formula  system  method  remark  result
amorphous In-Ga-Zn oxide (In:Ga:Zn = 1:4:1)  O atom (bonded to 2 In and 1 Ga; 3.92 Å from the defect) at an O vacancy holding one H (charge +1; as H on metal; the missing O was bonded to 1 In and 2 Ga; nearest metals Ga at 1.7 Å, Ga at 1.9 Å, In at 2.2 Å, Ga at 3.4 Å and In at 3.4 Å)  HSE06 on r2SCAN geometries  such values missed their lab check; a learned potential made the glass  ¹⁷O C_Q 4.79 MHz
a-InGaZnO₄ at a low density of 4.75 g/cm³  O atom (bonded to 2 In and 1 Zn at 2.00 to 2.09 Å), defect-free, quenched sample 6  r2SCAN  such values missed their lab check; a learned potential made the glass  ¹⁷O C_Q 4.77 MHz; asymmetry parameter of the nuclear quadrupole interaction 0.14
amorphous In-Ga-Zn-O (In:Ga:Zn = 1:1:4)  O atom (bonded to 1 In, 1 Ga and 2 Zn at 1.84 to 2.11 Å), defect-free, quenched sample 4  HSE06 on r2SCAN geometries  such values missed their lab check; a learned potential made the glass  ¹⁷O C_Q -1.73 MHz
amorphous In-Ga-Zn-O (In:Ga:Zn = 10:1:1)  O atom (bonded to 3 In at 2.06 to 2.15 Å), defect-free, quenched sample 1  LAK on r2SCAN geometries  such values missed their lab check; a learned potential made the glass  ¹⁷O C_Q 2.13 MHz
amorphous In-Ga-Zn-O (In:Ga:Zn = 1:3:2)  O atom (bonded to 2 Ga and 1 Zn; to 1 In, 2 Ga and 1 Zn without the defect; 2.63 Å from the defect) at an O vacancy holding one H (charge -1; as H on metal; the missing O was bonded to 2 In, 1 Ga and 1 Zn; nearest metals Ga at 1.8 Å, In at 1.9 Å, Zn at 2.6 Å, In at 3.0 Å and Ga at 3.6 Å)  HSE06 on r2SCAN geometries  such values missed their lab check; a learned potential made the glass; it may ionize in a larger cell; metals trap two of the electrons, and in HSE06 such forms are almost never as stable as charge +1  ¹⁷O C_Q 2.57 MHz
amorphous In-Ga-Zn-O (In:Ga:Zn = 2:1:3)  O atom (bonded to 2 In and 1 Ga at 1.85 to 2.24 Å), defect-free, quenched sample 2  r2SCAN with semicore states  such values missed their lab check; a learned potential made the glass  ¹⁷O C_Q 4.71 MHz
amorphous In-Ga-Zn-O (In:Ga:Zn = 2:2:1)  O atom (bonded to 1 In, 2 Ga and 1 Zn at 1.87 to 2.24 Å), defect-free, quenched sample 3  LAK on r2SCAN geometries  such values missed their lab check; a learned potential made the glass  ¹⁷O C_Q 3.28 MHz
amorphous Ga-Zn oxide (Ga:Zn = 2:1)  O atom (bonded to 2 Ga and 1 Zn at 1.82 to 2.06 Å), defect-free, quenched sample 2  HSE06 on r2SCAN geometries  such values missed their lab check; a learned potential made the glass  ¹⁷O C_Q 5.56 MHz
amorphous In-Ga-Zn-O (In:Ga:Zn = 2:1:2)  O atom (neighbours Zn at 1.97 Å (which has 4 O), Zn at 2.03 Å (4 O), In at 2.20 Å (5 O), In at 2.23 Å (6 O); 2.71 Å from the defect) at interstitial H (charge -1; as H on metal; nearest metals In at 1.9 Å, In at 2.0 Å, Zn at 3.1 Å, Zn at 3.3 Å and Zn at 3.5 Å)  LAK on r2SCAN geometries  such values missed their lab check; a learned potential made the glass; usually not the lowest form at this charge; includes a lasting rearrangement of the glass  ¹⁷O C_Q -2.62 MHz; asymmetry parameter of the nuclear quadrupole interaction 0.40
amorphous In-Ga-Zn-O (In:Ga:Zn = 2:1:1)  O atom (bonded to 1 In, 1 Ga and 2 Zn; 3.24 Å from the defect) at interstitial H (charge -1; as a hydroxyl; nearest metals Zn at 2.5 Å, Zn at 2.6 Å, In at 2.6 Å, In at 2.8 Å and Ga at 2.8 Å)  HSE06 on r2SCAN geometries  such values missed their lab check; a learned potential made the glass; metals trap two of the electrons, and in HSE06 such forms are almost never as stable as charge +1; includes a lasting rearrangement of the glass  ¹⁷O C_Q -2.42 MHz
amorphous oxide of In and Ga in the atomic ratio 3:1  O atom (bonded to 4 In; to 4 In and 1 Ga without the defect; 3.04 Å from the defect) at interstitial H (charge -1; as a hydroxyl; nearest metals Ga at 2.5 Å, Ga at 2.5 Å, In at 2.5 Å, In at 2.6 Å and In at 2.7 Å)  HSE06 on r2SCAN geometries  such values missed their lab check; a learned potential made the glass; metals trap two of the electrons, and in HSE06 such forms are almost never as stable as charge +1  ¹⁷O C_Q 4.18 MHz
amorphous In-Ga-Zn-O (In:Ga:Zn = 1:1:2)  O atom (bonded to 1 In and 3 Zn; 3.13 Å from the defect) at interstitial H (charge +1; as a hydroxyl; nearest metals Zn at 2.6 Å, In at 2.6 Å, In at 2.8 Å, Zn at 2.8 Å and Ga at 3.0 Å)  r2SCAN  such values missed their lab check; a learned potential made the glass; the sign means little, as η is near 1  ¹⁷O C_Q 0.97 MHz; asymmetry parameter of the nuclear quadrupole interaction 0.99